Within transition-state theory on HSE06-D3(BJ)//r²SCAN+rVV10, the reaction O-H* + Hf(MeCp)2Me(OMe) → O-Hf(MeCp)2Me* + MeOH (Hf(MeCp)2Me(OMe) = methoxo(methyl)bis(methylcyclopentadienyl)hafnium) at a full inhibitor layer of ethanol (bound by EtOH + OH* → C2H5O* + H2O; 5.9 per nm²) on amorphous HfO2 with 6.7×10¹⁴ OH/cm² (1.19 nm² slab cell, gas phase at 10 Pa) (remark: not checked against measurements; a surface atom is drawn up, over an unknown barrier; an unconfirmed saddle; one patch of a glass that a learned potential made; with estimated vibrations) is found to have an Arrhenius activation energy referenced to the adsorbed state at 250 °C of 2.99 eV, a log10(k/s⁻¹) from the adsorbed state at 250 °C of -17.9, a log kb (base 10, backward reaction, s⁻¹) at 250 °C of 4.3 and a log10 of the reaction probability per surface collision at 250 °C of -29.0.